DFT results

## the aqueous cleavage of the Ge-H bond of Ge(SiH3)F2-H (a cluster model of SiGe) by OH⁻, 3 further explicit waters, etchant at 1 mol/L, associative path
ωB97M-V/SMD//B3LYP-D4 results
remark: this method missed its lab check; rough, as its top isn't a saddle; ωB97M-V's barriers for Ge and SiGe are far above those from measured etch rates
gas-phase electronic term ΔE‡_gas of the Gibbs energy of activation at 25 °C: 161.8 kJ/mol
continuum solvation component of the Gibbs free energy barrier at 25 °C: -16.6 kJ/mol
ZPE correction to the activation free energy at 25 °C: -14.7 kJ/mol
thermal enthalpy term ΔH‡_therm of the Gibbs energy of activation at 25 °C: -2.6 kJ/mol
−TΔS‡ at 25 °C: 2.7 kJ/mol

## attack of HF2⁻ on Si(OH)3-OGa(OH)2(H2O) (a cluster representing gallium silicate) that breaks the Si–O bond in water, 3 extra explicit H2O, [etchant] = 1 M, associative pathway
ωB97M-V/SMD//B3LYP-D4 results
remark: this method missed its lab check; the metal has fewer neighbors than in many solids, so may react far more easily than its film; the metal may hold too few waters; forms with a further bridge, which can be much lower, were left out
gas-phase electronic term ΔE‡_gas of the Gibbs energy of activation at 25 °C: 61.8 kJ/mol
continuum solvation component of the Gibbs free energy barrier at 25 °C: -13.9 kJ/mol
ZPE correction to the activation free energy at 25 °C: -11.4 kJ/mol
thermal enthalpy term ΔH‡_therm of the Gibbs energy of activation at 25 °C: -0.3 kJ/mol
−TΔS‡ at 25 °C: 1.2 kJ/mol

## wet-etch step in which aqueous H2O2 breaks the Si-O bond of the SiO2 cluster model Si(OH)2F-OSi(OH)3 while keeping its own O-O bond, 3 extra explicit H2O, [etchant] = 1 M, associative pathway
ωB97M-V/SMD//B3LYP-D4 results
remark: this method missed its lab check
gas-phase electronic term ΔE‡_gas of the Gibbs energy of activation at 25 °C: -18.6 kJ/mol
continuum solvation component of the Gibbs free energy barrier at 25 °C: 24.8 kJ/mol
ZPE correction to the activation free energy at 25 °C: 10.0 kJ/mol
thermal enthalpy term ΔH‡_therm of the Gibbs energy of activation at 25 °C: -4.1 kJ/mol
−TΔS‡ at 25 °C: 63.8 kJ/mol

## reaction of Si(OSiH3)F2–OSiH3 (model compound for SiO2) with HF and the H3O⁺ ion that cleaves the Si–O linkage in water, microsolvated by 3 additional H2O, c(preassociated etchant) = 1 mol/L, associative path
ωB97M-V/SMD//B3LYP-D4 results
remark: this method missed its lab check
gas-phase electronic term ΔE‡_gas of the Gibbs energy of activation at 25 °C: 71.7 kJ/mol
continuum solvation component of the Gibbs free energy barrier at 25 °C: -97.3 kJ/mol
ZPE correction to the activation free energy at 25 °C: 13.6 kJ/mol
thermal enthalpy term ΔH‡_therm of the Gibbs energy of activation at 25 °C: -1.5 kJ/mol
−TΔS‡ at 25 °C: 61.0 kJ/mol

## peracetic acid oxidation of the Ge–Ge bond of the Ge model cluster GeF3–GeH3 in water, with 3 extra water molecules treated explicitly, 1 mol L⁻¹ etchant, oxidation via a multistep mechanism
ωB97M-V/SMD//B3LYP-D4 results
remark: this method missed its lab check; B3LYP-D4 and ωB97M-V disagree, so the saddle may be misplaced; ωB97M-V's barriers for Ge and SiGe are far above those from measured etch rates
gas-phase electronic term ΔE‡_gas of the Gibbs energy of activation at 25 °C: 127.6 kJ/mol
continuum solvation component of the Gibbs free energy barrier at 25 °C: -100.2 kJ/mol
ZPE correction to the activation free energy at 25 °C: 1.4 kJ/mol
thermal enthalpy term ΔH‡_therm of the Gibbs energy of activation at 25 °C: 4.0 kJ/mol
−TΔS‡ at 25 °C: 45.1 kJ/mol

## the aqueous cleavage of the Hf-N bond of Hf(NH2)3-NHHf(NH2)3 (a cluster model of a nitrogen-rich nitride of Hf) by water, 3 further explicit waters, in pure water, hydrolysis
ωB97M-V/SMD//B3LYP-D4 results
remark: this method missed its lab check; the metal has fewer neighbors than in many solids, so may react far more easily than its film; the metal may hold too few waters; ωB97M-V's barriers on metals are below measured ones; forms with a further bridge, which can be much lower, were left out
gas-phase electronic term ΔE‡_gas of the Gibbs energy of activation at 25 °C: 152.4 kJ/mol
continuum solvation component of the Gibbs free energy barrier at 25 °C: -97.9 kJ/mol
ZPE correction to the activation free energy at 25 °C: 0.2 kJ/mol
thermal enthalpy term ΔH‡_therm of the Gibbs energy of activation at 25 °C: -2.6 kJ/mol
−TΔS‡ at 25 °C: 2.9 kJ/mol

## aqueous cleavage of the Si-O bond of Si(CH2SiH3)(OH)2-OSiH3 (a cluster model of a low-k film or a silane's monolayer) by HF, 3 extra explicit H2O, [etchant] = 1 M, associative pathway
ωB97M-V/SMD//B3LYP-D4 results
remark: this method missed its lab check
gas-phase electronic term ΔE‡_gas of the Gibbs energy of activation at 25 °C: 30.3 kJ/mol
continuum solvation component of the Gibbs free energy barrier at 25 °C: -31.7 kJ/mol
ZPE correction to the activation free energy at 25 °C: 6.4 kJ/mol
thermal enthalpy term ΔH‡_therm of the Gibbs energy of activation at 25 °C: -3.6 kJ/mol
−TΔS‡ at 25 °C: 60.0 kJ/mol

## Ge–Ge bond-breaking reaction of N(CH3)4⁺/OH⁻ with GeH2(GeH3)-GeH3, a cluster model for germanium, in water, microsolvated by 3 additional H2O, c(preassociated etchant) = 1 mol/L, direct path without an adduct
ωB97M-V/SMD//B3LYP-D4 results
remark: this method missed its lab check; ωB97M-V's barriers for Ge and SiGe are far above those from measured etch rates
gas-phase electronic term ΔE‡_gas of the Gibbs energy of activation at 25 °C: 2.4 kJ/mol
continuum solvation component of the Gibbs free energy barrier at 25 °C: 52.6 kJ/mol
ZPE correction to the activation free energy at 25 °C: -6.4 kJ/mol
thermal enthalpy term ΔH‡_therm of the Gibbs energy of activation at 25 °C: 1.0 kJ/mol
−TΔS‡ at 25 °C: 50.9 kJ/mol

## aq. HO2⁻ oxidation of SiH(GeH3)(OH)-GeH3 (Si-Ge bond, cluster model for SiGe), with 3 extra water molecules treated explicitly, 1 mol L⁻¹ etchant, oxidation via a multistep mechanism
ωB97M-V/SMD//B3LYP-D4 results
remark: this method missed its lab check; ωB97M-V's barriers for Ge and SiGe are far above those from measured etch rates
gas-phase electronic term ΔE‡_gas of the Gibbs energy of activation at 25 °C: 15.9 kJ/mol
continuum solvation component of the Gibbs free energy barrier at 25 °C: 6.1 kJ/mol
ZPE correction to the activation free energy at 25 °C: 2.9 kJ/mol
thermal enthalpy term ΔH‡_therm of the Gibbs energy of activation at 25 °C: -4.0 kJ/mol
−TΔS‡ at 25 °C: 11.8 kJ/mol

## H2SO4-induced splitting of the Si–N bond in a water-solvated silicon nitride cluster (Si(NHSiH3)2F-NHSiH3), microsolvated by 3 additional H2O, c(preassociated etchant) = 1 mol/L, associative path
ωB97M-V/SMD//B3LYP-D4 results
remark: this method missed its lab check; another path, with a much lower barrier, may be taken instead; ωB97M-V's Si-N barriers are far below those from measured etch rates
gas-phase electronic term ΔE‡_gas of the Gibbs energy of activation at 25 °C: -149.6 kJ/mol
continuum solvation component of the Gibbs free energy barrier at 25 °C: 100.9 kJ/mol
ZPE correction to the activation free energy at 25 °C: 12.3 kJ/mol
thermal enthalpy term ΔH‡_therm of the Gibbs energy of activation at 25 °C: 0.7 kJ/mol
−TΔS‡ at 25 °C: 56.9 kJ/mol

## HCl attack on a Ge(OH)3-OSi(OH)3 cluster representing oxidized SiGe with Ge–O bond rupture in aqueous medium, microsolvated by 3 additional H2O, c(preassociated etchant) = 1 mol/L, associative path
ωB97M-V/SMD//B3LYP-D4 results
remark: this method missed its lab check
gas-phase electronic term ΔE‡_gas of the Gibbs energy of activation at 25 °C: -129.8 kJ/mol
continuum solvation component of the Gibbs free energy barrier at 25 °C: 91.6 kJ/mol
ZPE correction to the activation free energy at 25 °C: 8.9 kJ/mol
thermal enthalpy term ΔH‡_therm of the Gibbs energy of activation at 25 °C: 1.7 kJ/mol
−TΔS‡ at 25 °C: 51.0 kJ/mol

## the aqueous cleavage of the Si-Si bond of SiH2(SiH3)-SiH3 (a cluster model of silicon) by HF with H3O⁺, 3 further explicit waters, etchant at 1 mol/L, its parts already together, direct path with no adduct
ωB97M-V/SMD//B3LYP-D4 results
remark: this method missed its lab check
gas-phase electronic term ΔE‡_gas of the Gibbs energy of activation at 25 °C: 169.0 kJ/mol
continuum solvation component of the Gibbs free energy barrier at 25 °C: -91.4 kJ/mol
ZPE correction to the activation free energy at 25 °C: 7.8 kJ/mol
thermal enthalpy term ΔH‡_therm of the Gibbs energy of activation at 25 °C: 0.3 kJ/mol
−TΔS‡ at 25 °C: 51.5 kJ/mol

## oxidation of the Si-Si linkage in Si(OH)3-SiH3 (a molecular model of silicon) in aqueous media with HOCl as the oxidant, concerted oxidation with 3 additional explicit waters, etchant concentration 1 mol L⁻¹
ωB97M-V/SMD//B3LYP-D4 results
remark: this method missed its lab check
gas-phase electronic term ΔE‡_gas of the Gibbs energy of activation at 25 °C: 20.2 kJ/mol
continuum solvation component of the Gibbs free energy barrier at 25 °C: 0.6 kJ/mol
ZPE correction to the activation free energy at 25 °C: 0.2 kJ/mol
thermal enthalpy term ΔH‡_therm of the Gibbs energy of activation at 25 °C: -2.3 kJ/mol
−TΔS‡ at 25 °C: 56.8 kJ/mol

## the aqueous cleavage of the Si-C bond of Si(CH2SiH3)(OH)2-CH2SiH3 (a cluster model of SiC or SiCO) by HF2⁻, 3 further explicit waters, etchant at 1 mol/L, associative path
ωB97M-V/SMD//B3LYP-D4 results
remark: this method missed its lab check
gas-phase electronic term ΔE‡_gas of the Gibbs energy of activation at 25 °C: -29.2 kJ/mol
continuum solvation component of the Gibbs free energy barrier at 25 °C: 113.3 kJ/mol
ZPE correction to the activation free energy at 25 °C: 7.1 kJ/mol
thermal enthalpy term ΔH‡_therm of the Gibbs energy of activation at 25 °C: -2.1 kJ/mol
−TΔS‡ at 25 °C: 58.9 kJ/mol

## cleavage of the Si–O bond in Si(CH3)3-OSiH3, a molecular model of low-k organosilicate glass, by the H2F3⁻ ion in water, with 3 extra water molecules treated explicitly, 1 mol L⁻¹ etchant, direct pathway involving no adduct
ωB97M-V/SMD//B3LYP-D4 results
remark: this method missed its lab check
gas-phase electronic term ΔE‡_gas of the Gibbs energy of activation at 25 °C: 4.3 kJ/mol
continuum solvation component of the Gibbs free energy barrier at 25 °C: 17.4 kJ/mol
ZPE correction to the activation free energy at 25 °C: 2.4 kJ/mol
thermal enthalpy term ΔH‡_therm of the Gibbs energy of activation at 25 °C: 3.9 kJ/mol
−TΔS‡ at 25 °C: 48.0 kJ/mol

## aqueous-phase Si–H bond breaking induced by OH⁻ in the Si(GeH3)3–H cluster representing SiGe, 3 extra explicit H2O, [etchant] = 1 M, associative pathway
ωB97M-V/SMD//B3LYP-D4 results
remark: this method missed its lab check
gas-phase electronic term ΔE‡_gas of the Gibbs energy of activation at 25 °C: -58.8 kJ/mol
continuum solvation component of the Gibbs free energy barrier at 25 °C: 74.7 kJ/mol
ZPE correction to the activation free energy at 25 °C: 4.5 kJ/mol
thermal enthalpy term ΔH‡_therm of the Gibbs energy of activation at 25 °C: -2.1 kJ/mol
−TΔS‡ at 25 °C: 60.2 kJ/mol

## aqueous cleavage of the Si-O bond of Si(OSiH3)2(CH3)-OSiH3 (a cluster model of a low-k organosilicate) by acetic acid, with 3 extra water molecules treated explicitly, 1 mol L⁻¹ etchant, direct pathway involving no adduct
ωB97M-V/SMD//B3LYP-D4 results
remark: this method missed its lab check
gas-phase electronic term ΔE‡_gas of the Gibbs energy of activation at 25 °C: 69.6 kJ/mol
continuum solvation component of the Gibbs free energy barrier at 25 °C: -35.0 kJ/mol
ZPE correction to the activation free energy at 25 °C: -0.8 kJ/mol
thermal enthalpy term ΔH‡_therm of the Gibbs energy of activation at 25 °C: -4.0 kJ/mol
−TΔS‡ at 25 °C: 65.3 kJ/mol

## aqueous NbO(OH)2-ONbO(OH)2 + F⁻ reaction (Nb–O cleavage, Nb2O5 cluster model), 3 additional explicit water molecules, 1 M etchant, pathway in which the metal first binds the incoming group
ωB97M-V/SMD//B3LYP-D4 results
remark: this method missed its lab check; the metal has fewer neighbors than in many solids, so may react far more easily than its film; the metal may hold too few waters; ωB97M-V's barriers on metals are below measured ones; forms with a further bridge, which can be much lower, were left out
gas-phase electronic term ΔE‡_gas of the Gibbs energy of activation at 25 °C: 33.4 kJ/mol
continuum solvation component of the Gibbs free energy barrier at 25 °C: 14.6 kJ/mol
ZPE correction to the activation free energy at 25 °C: 1.3 kJ/mol
thermal enthalpy term ΔH‡_therm of the Gibbs energy of activation at 25 °C: -4.0 kJ/mol
−TΔS‡ at 25 °C: 7.1 kJ/mol

## H3PO4-induced splitting of the Si–N bond in a water-solvated silicon nitride cluster (Si(NHSiH3)3-NH2), 3 extra explicit H2O, [etchant] = 1 M, associative pathway
ωB97M-V/SMD//B3LYP-D4 results
remark: this method missed its lab check; ωB97M-V's Si-N barriers are far below those from measured etch rates
gas-phase electronic term ΔE‡_gas of the Gibbs energy of activation at 25 °C: -54.9 kJ/mol
continuum solvation component of the Gibbs free energy barrier at 25 °C: 88.1 kJ/mol
ZPE correction to the activation free energy at 25 °C: -7.8 kJ/mol
thermal enthalpy term ΔH‡_therm of the Gibbs energy of activation at 25 °C: 0.0 kJ/mol
−TΔS‡ at 25 °C: -1.6 kJ/mol

## reaction of the OH⁻ anion with In(OH)F(H2O)–NHIn(OH)2(H2O) (model compound for InN) that cleaves the In–N linkage in water, 3 additional explicit water molecules, 1 M etchant, hydrolysis
ωB97M-V/SMD//B3LYP-D4 results
remark: this method missed its lab check; the metal has fewer neighbors than in many solids, so may react far more easily than its film; the metal may hold too few waters; ωB97M-V's barriers on metals are below measured ones; forms with a further bridge, which can be much lower, were left out
gas-phase electronic term ΔE‡_gas of the Gibbs energy of activation at 25 °C: 63.1 kJ/mol
continuum solvation component of the Gibbs free energy barrier at 25 °C: 2.5 kJ/mol
ZPE correction to the activation free energy at 25 °C: -6.2 kJ/mol
thermal enthalpy term ΔH‡_therm of the Gibbs energy of activation at 25 °C: -1.2 kJ/mol
−TΔS‡ at 25 °C: 2.1 kJ/mol

## aqueous Si(OSiH3)2(OCH3)-OSiH3 + F⁻ reaction (Si–O cleavage, SiO2 cluster model), 3 extra explicit H2O, [etchant] = 1 M, associative pathway
ωB97M-V/SMD//B3LYP-D4 results
remark: this method missed its lab check
gas-phase electronic term ΔE‡_gas of the Gibbs energy of activation at 25 °C: -63.8 kJ/mol
continuum solvation component of the Gibbs free energy barrier at 25 °C: 61.3 kJ/mol
ZPE correction to the activation free energy at 25 °C: 13.7 kJ/mol
thermal enthalpy term ΔH‡_therm of the Gibbs energy of activation at 25 °C: -6.0 kJ/mol
−TΔS‡ at 25 °C: 73.4 kJ/mol

## wet-etch step in which HCl in water breaks the Si-O bond of the SiO2 cluster model Si(OSiH3)3-OH, microsolvated by 3 additional H2O, c(preassociated etchant) = 1 mol/L, direct path without an adduct
ωB97M-V/SMD//B3LYP-D4 results
remark: this method missed its lab check
gas-phase electronic term ΔE‡_gas of the Gibbs energy of activation at 25 °C: -61.8 kJ/mol
continuum solvation component of the Gibbs free energy barrier at 25 °C: 84.3 kJ/mol
ZPE correction to the activation free energy at 25 °C: 4.8 kJ/mol
thermal enthalpy term ΔH‡_therm of the Gibbs energy of activation at 25 °C: 6.1 kJ/mol
−TΔS‡ at 25 °C: 43.8 kJ/mol

## Ge-H hydrolysis of GeH(GeH3)2-H by H2O (Ge cluster model, aqueous), 2 additional explicit water molecules, pure water, direct pathway without an adduct
ωB97M-V/SMD//B3LYP-D4 results
remark: this method missed its lab check; ωB97M-V's barriers for Ge and SiGe are far above those from measured etch rates
gas-phase electronic term ΔE‡_gas of the Gibbs energy of activation at 25 °C: 308.3 kJ/mol
continuum solvation component of the Gibbs free energy barrier at 25 °C: -142.0 kJ/mol
ZPE correction to the activation free energy at 25 °C: 2.5 kJ/mol
thermal enthalpy term ΔH‡_therm of the Gibbs energy of activation at 25 °C: -3.0 kJ/mol
−TΔS‡ at 25 °C: 49.0 kJ/mol

## aqueous cleavage of the In-O bond of In(OH)2(H2O)-OSn(OH)3 (a cluster model of an oxide of In, Ga, Zn or Sn, such as IGZO or ITO) by OH⁻, 3 additional explicit water molecules, 1 M etchant, hydrolysis
ωB97M-V/SMD//B3LYP-D4 results
remark: this method missed its lab check; the metal has fewer neighbors than in many solids, so may react far more easily than its film; the metal may hold too few waters; ωB97M-V's barriers on metals are below measured ones; forms with a further bridge, which can be much lower, were left out
gas-phase electronic term ΔE‡_gas of the Gibbs energy of activation at 25 °C: 81.5 kJ/mol
continuum solvation component of the Gibbs free energy barrier at 25 °C: -32.3 kJ/mol
ZPE correction to the activation free energy at 25 °C: -6.0 kJ/mol
thermal enthalpy term ΔH‡_therm of the Gibbs energy of activation at 25 °C: 0.6 kJ/mol
−TΔS‡ at 25 °C: -2.8 kJ/mol

## breaking of the Ge-H bond by aqueous HF2⁻ in germanium modeled as the cluster GeH(GeH3)2-H, 1 further explicit water, etchant at 1 mol/L, direct path with no adduct
ωB97M-V/SMD//B3LYP-D4 results
remark: this method missed its lab check; with so few waters the separated reactants lie too high, so the etchant seems too reactive; ωB97M-V's barriers for Ge and SiGe are far above those from measured etch rates
gas-phase electronic term ΔE‡_gas of the Gibbs energy of activation at 25 °C: 29.7 kJ/mol
continuum solvation component of the Gibbs free energy barrier at 25 °C: 59.0 kJ/mol
ZPE correction to the activation free energy at 25 °C: -2.6 kJ/mol
thermal enthalpy term ΔH‡_therm of the Gibbs energy of activation at 25 °C: 2.2 kJ/mol
−TΔS‡ at 25 °C: 46.2 kJ/mol

## wet-etch step in which HF in water breaks the Sn-O bond of the SnO2 cluster model Sn(OH)3-OSn(OH)3, 3 additional explicit water molecules, 1 M etchant, pathway in which the metal first binds the incoming group
ωB97M-V/SMD//B3LYP-D4 results
remark: this method missed its lab check; the metal has fewer neighbors than in many solids, so may react far more easily than its film; the metal may hold too few waters; ωB97M-V's barriers on metals are below measured ones; forms with a further bridge, which can be much lower, were left out
gas-phase electronic term ΔE‡_gas of the Gibbs energy of activation at 25 °C: 20.1 kJ/mol
continuum solvation component of the Gibbs free energy barrier at 25 °C: 26.6 kJ/mol
ZPE correction to the activation free energy at 25 °C: -0.1 kJ/mol
thermal enthalpy term ΔH‡_therm of the Gibbs energy of activation at 25 °C: -2.5 kJ/mol
−TΔS‡ at 25 °C: 4.8 kJ/mol

## wet-etch step in which HF in water breaks the Si-O bond of the SiO2 cluster model Si(OSiH3)(OH)2-OSiH3, 3 extra explicit H2O, [etchant] = 1 M, associative pathway
ωB97M-V/SMD//B3LYP-D4 results
remark: this method missed its lab check
gas-phase electronic term ΔE‡_gas of the Gibbs energy of activation at 25 °C: 9.6 kJ/mol
continuum solvation component of the Gibbs free energy barrier at 25 °C: -20.2 kJ/mol
ZPE correction to the activation free energy at 25 °C: 9.0 kJ/mol
thermal enthalpy term ΔH‡_therm of the Gibbs energy of activation at 25 °C: -3.2 kJ/mol
−TΔS‡ at 25 °C: 59.9 kJ/mol

## hydrolytic Si–O cleavage facilitated by aqueous H2PO4⁻ in a SiF3-OSiH3 cluster representing SiO2, 3 extra explicit H2O, [etchant] = 1 M, associative pathway
ωB97M-V/SMD//B3LYP-D4 results
remark: this method missed its lab check
gas-phase electronic term ΔE‡_gas of the Gibbs energy of activation at 25 °C: -10.8 kJ/mol
continuum solvation component of the Gibbs free energy barrier at 25 °C: 66.9 kJ/mol
ZPE correction to the activation free energy at 25 °C: -4.1 kJ/mol
thermal enthalpy term ΔH‡_therm of the Gibbs energy of activation at 25 °C: -0.7 kJ/mol
−TΔS‡ at 25 °C: -0.6 kJ/mol

## reaction of In(OH)F(H2O)–OIn(OH)2(H2O) (model compound for In2O3) with HF and the H3O⁺ ion that cleaves the In–O linkage in water, pathway with the new ligand coordinating to the metal first, 3 additional explicit waters, preformed etchant complex at 1 mol/L
ωB97M-V/SMD//B3LYP-D4 results
remark: this method missed its lab check; the metal has fewer neighbors than in many solids, so may react far more easily than its film; the metal may hold too few waters; ωB97M-V's barriers on metals are below measured ones; forms with a further bridge, which can be much lower, were left out
gas-phase electronic term ΔE‡_gas of the Gibbs energy of activation at 25 °C: 30.7 kJ/mol
continuum solvation component of the Gibbs free energy barrier at 25 °C: 18.4 kJ/mol
ZPE correction to the activation free energy at 25 °C: -3.1 kJ/mol
thermal enthalpy term ΔH‡_therm of the Gibbs energy of activation at 25 °C: -3.0 kJ/mol
−TΔS‡ at 25 °C: 5.4 kJ/mol

## the aqueous cleavage of the Si-N bond of Si(NHSiH3)2(OH)-NHSiH3 (a cluster model of silicon nitride) by HF with HCl, 3 further explicit waters, etchant at 1 mol/L, its parts already together, associative path
ωB97M-V/SMD//B3LYP-D4 results
remark: this method missed its lab check; ωB97M-V's Si-N barriers are far below those from measured etch rates
gas-phase electronic term ΔE‡_gas of the Gibbs energy of activation at 25 °C: 69.0 kJ/mol
continuum solvation component of the Gibbs free energy barrier at 25 °C: -55.0 kJ/mol
ZPE correction to the activation free energy at 25 °C: 5.9 kJ/mol
thermal enthalpy term ΔH‡_therm of the Gibbs energy of activation at 25 °C: -4.5 kJ/mol
−TΔS‡ at 25 °C: 12.1 kJ/mol

## reaction of Y(OH)F(H2O)–OY(OH)2(H2O) (model compound for Y2O3) with HF and the H3O⁺ ion that cleaves the Y–O linkage in water, pathway with the new ligand coordinating to the metal first, 3 additional explicit waters, preformed etchant complex at 1 mol/L
ωB97M-V/SMD//B3LYP-D4 results
remark: this method missed its lab check; rough, as its top isn't a saddle; the metal has fewer neighbors than in many solids, so may react far more easily than its film; the metal may hold too few waters; ωB97M-V's barriers on metals are below measured ones; forms with a further bridge, which can be much lower, were left out
gas-phase electronic term ΔE‡_gas of the Gibbs energy of activation at 25 °C: 68.2 kJ/mol
continuum solvation component of the Gibbs free energy barrier at 25 °C: -26.2 kJ/mol
ZPE correction to the activation free energy at 25 °C: 5.0 kJ/mol
thermal enthalpy term ΔH‡_therm of the Gibbs energy of activation at 25 °C: -5.0 kJ/mol
−TΔS‡ at 25 °C: 11.1 kJ/mol

## wet-etch step in which HF in water breaks the Si-Sn bond of the SiGeSn cluster model SiH3-SnH3, 3 extra explicit H2O, [etchant] = 1 M, associative pathway
ωB97M-V/SMD//B3LYP-D4 results
remark: this method missed its lab check; rough, as its top isn't a saddle
gas-phase electronic term ΔE‡_gas of the Gibbs energy of activation at 25 °C: 281.4 kJ/mol
continuum solvation component of the Gibbs free energy barrier at 25 °C: -239.2 kJ/mol
ZPE correction to the activation free energy at 25 °C: 0.5 kJ/mol
thermal enthalpy term ΔH‡_therm of the Gibbs energy of activation at 25 °C: 4.9 kJ/mol
−TΔS‡ at 25 °C: 30.3 kJ/mol